{"formula": "4H-SiC(000-1), with one H on each top C atom", "case": "O atom (in HO2; bonded to H and O) of reacted O2 (turned into HO2 (with H from the slab, on C)), coverage 1.02 per nm²", "xc": "r2SCAN+rVV10", "remark": "other products may be lower", "oxygen–hydrogen bond length [Å]": 0.97, "O-O bond distance [Å]": 1.51, "perpendicular height above the outermost heavy atom of the adsorbate-free substrate [Å]": 2.2}
{"formula": "Si(100)-(2×1) with one OH and one H coadsorbed on each dimer in a non-alternating arrangement along the row", "case": "surface O atom (bonded to H and Si, and to In of the adsorbate; donating an H bond to O; 0.1 Å below the adsorbate-free surface's top heavy atom) beside intact adsorbed InCl3, coverage 0.85 per nm²", "xc": "r2SCAN+rVV10", "remark": "the surface is metastable, as it has a lower form", "oxygen–hydrogen bond length [Å]": 0.99, "oxygen–silicon bond length [Å]": 1.73, "O–In bond length to the adsorbate [Å]": 2.17, "hydrogen-bond distance from the donated H to the O acceptor [Å]": 1.84}
{"formula": "(001)-oriented monoclinic HfO2 after surface hydroxylation (7.6 × 10¹⁴ OH/cm² in bridging sites)", "case": "surface O atom (bonded to H and 2 Hf, and to Si of the adsorbate; 0.2 Å above the adsorbate-free surface's top heavy atom) beside the adsorbed product of the step O-H* + Si2Cl6 → O-Si(SiCl3)Cl2* + HCl (SiCl3 = trichlorosilyl), coverage 0.95 per nm²", "xc": "r2SCAN+rVV10", "remark": "the product may have lower forms", "oxygen–hydrogen bond length [Å]": 0.97, "shortest O-Hf bond distance [Å]": 2.25, "longest O–Hf bond length [Å]": 2.35, "O–Si bond length to the adsorbate [Å]": 1.85}
{"formula": "bare Pt(111)", "case": "O atom (bonded to H and C, and to Pt of the surface) of intact adsorbed iPrOH, coverage 0.94 per nm²", "xc": "r2SCAN+rVV10", "oxygen–hydrogen bond length [Å]": 0.97, "oxygen–carbon bond length [Å]": 1.47, "length of the O-Pt bond to the substrate [Å]": 2.26, "perpendicular height above the outermost heavy atom of the adsorbate-free substrate [Å]": 2.3}